DFT results

## Sb diffusing via O-Si⁴⁺-O in a-SiO2 (model C, site 60, Si-O-Si bond angles of 131° and 129°)
DFT-HSE06 results
ΔEf referenced to the same atom in the Si crystal: 3.60 eV
ΔE of the hop: 0.467 eV
E_mig: 1.87 eV

## boron diffusion via O-Si⁴⁺-O around site 63 (Si-O-Si bond angles of 127° and 147°) in amorphous SiO2 in the presence of an O vacancy
DFT-HSE06 results
ΔEf referenced to the same atom in the Si crystal: 3.72 eV
ΔE of the hop: -1.62 eV
E_mig: 0.817 eV